Simulation summary

Compound, System, Functional, Remark, Decadic logarithm of the reactive sticking coefficient at 300 °C in the absence of blocking by the layer
the reaction Rh(cod)(Cp)* → Rh(Cp)* + cod* on Rh(111) precovered with 10.2 H per nm², "1.57 nm² cell, cod: 1,5-cyclooctadiene", harmonic transition-state theory on r2SCAN+rVV10//rev-vdW-DF2, "the same calculation in rev-vdW-DF2 missed its lab check on clean surfaces' barriers; any barrier to entering the layer is left out; DFT didn't follow the whole path; the slab's lower magnetic state isn't used; may be too fast, as any rise to the separated fragments isn't counted", -2.9
reaction MoO2(acac)2* → MoO(acac)2* + O* on Mo(321) precovered with 5.4 CH3 per nm², "1.67 nm² cell, acac: acetylacetonate", harmonic transition-state theory on optB88-vdW//rev-vdW-DF2, "the same calculation in rev-vdW-DF2 missed its lab check on clean surfaces' barriers; the barrier may be far too high, as the path may not begin at the reactant's lowest pose; the layer rearranges into a higher form than its reference, and a lower one may exist; the search may have missed a lower arrangement of the layer; may be too fast, as any rise to the separated fragments isn't counted", 0.0